Ba2SrWO6 (010) (C2/m), film 6.0 angstroms in thickness; HSE06; calculated bandgap energy: 3.5 eV
Hf2Ti3MoSi4 (Pm); r2SCAN; calculated bandgap energy: 0.0 eV
Sc3RhCu2Al3 (P-62m); r2SCAN; calculated bandgap energy: 0.0 eV
TaW2Mo (110) (F-43m), film 11.2 angstroms in thickness; r2SCAN; calculated bandgap energy: 0.0 eV